1. MgNi4Zn3 (P4/mmm): HSE06 lowest optical phonon frequency at Γ (imaginary shown as negative) 128.8 cm⁻¹
2. Sc$_{2}$AsSe (Pmmn): HSE06 E$_{f}$ -1.74 eV atom⁻¹
3. AlIn$_{3}$Sc$_{2}$N$_{6}$ (P3m1): DD-r2SCANH calculated smallest direct gap 2.666 eV
4. BiCoTa$_{3}$ (P2$_{1}$/m): PET-OMat-S (machine-learned potential) lowest optical phonon frequency at Γ (imaginary shown as negative) 49.99 cm⁻¹
5. Zn$_{4}$Hg$_{3}$Te$_{7}$ (R3m), R3m order with 43% unlike pairs: PET-OMat-S (machine-learned potential) elastic constant C$_{44}$ 15.46 GPa, Hill-averaged Poisson ratio 0.305, polycrystalline longitudinal sound velocity 3.062 km s⁻¹, speed of sound (shear waves, polycrystal) 1.623 km s⁻¹, Debye temperature from elastic wave velocities 169.1 K
6. Zr$_{6}$O$_{3}$N (R32), R32 order with 0% unlike pairs: SevenNet-l3i5 (machine-learned potential) volume 14.5 Å³ per atom
7. SnTa$_{3}$C$_{4}$ (Pm): r²SCAN E$_{f}$ 0.50 eV atom⁻¹
8. Ni$_{3}$PtCo$_{4}$ (C2/m), -2.25% biaxial strain in the (100) plane: MACE-MPA-0 (machine-learned potential) E$_{strain}$ 18.93 meV/atom, half-trace of the in-plane stress tensor (compression negative) -12.24 GPa
9. MnFeCoNi5 (Amm2): MACE-MPA-0 (machine-learned potential) B$_{0}$ 192 GPa
10. In$_{3}$ScS$_{6}$ (R$\bar{3}$), +1% biaxial strain in the (10-10) plane, other dimensions held: PBEsol calculated smallest direct gap 1.097 eV
11. Al$_{10}$Cu$_{2}$MoW$_{3}$ (P4/mmm): TM (remark: doubtful: it includes the strain energy of another functional's geometry) E$_{f}$ -0.18 eV atom⁻¹
12. W$_{4}$TaZrTi$_{2}$Si$_{4}$ (Amm2): optB86b-vdW DOS near E$_{F}$ (about ±0.4 eV) 0.717 states/eV per atom
13. WHfO$_{5}$ (C2/m), Cm order with 71% unlike pairs: SevenNet-0 (machine-learned potential) volume 14.6 Å³ per atom
14. HfBaSb$_{2}$O$_{8}$ (C2/m), +1.5% biaxial strain in the (001) plane, other dimensions held: PBEsol calculated band gap E$_{g}$ 2.30 eV
15. Mg$_{2}$BeSe$_{2}$Te (P3m1): PBEsol elastic constant C$_{13}$ 32.64 GPa, elastic constant C$_{33}$ 95.35 GPa, elastic constant C$_{44}$ 14.42 GPa, Hill-averaged Poisson ratio 0.333, polycrystalline longitudinal sound velocity 4.477 km s⁻¹, speed of sound (shear waves, polycrystal) 2.242 km s⁻¹
16. Rh$_{3}$Li$_{2}$NaS$_{6}$ (R$\bar{3}$), -0.8% uniaxial strain along [0001]: HSE06 calculated band gap E$_{g}$ 2.10 eV